First-principles data

Crystal & Symmetry & Theory & Electronic permittivity by r2SCAN & experiment \\
\hline
Cs$_2$CaBr$_4$ & P4/mmm & DFT (r2SCAN) & 2.69 & - \\
Li2AgI3 & P-3m1 & DFT (r2SCAN) & 4.55 & - \\
Ta3SBr7 & Cm & DFT (r2SCAN) & 5.96 & - \\
B3 MgS & - & DFT (r2SCAN) & 3.76 & MgS (rock salt, Fm-3m): electronic permittivity 5.1 \\
Cs$_3$BO$_3$ & P6$_3$/m & DFT (r2SCAN) & 2.93 & - \\
ZnTe & - & DFT (r2SCAN) & 7.83 & electronic permittivity 7.3 (cubic, 300 K) \\
Mg$_4$ReN$_5$ & I4 & DFT (r2SCAN) & 8.44 & - \\
RbTl$_2$AlF$_6$ & Fm$\bar{3}$m & DFT (r2SCAN) & 2.67 & - \\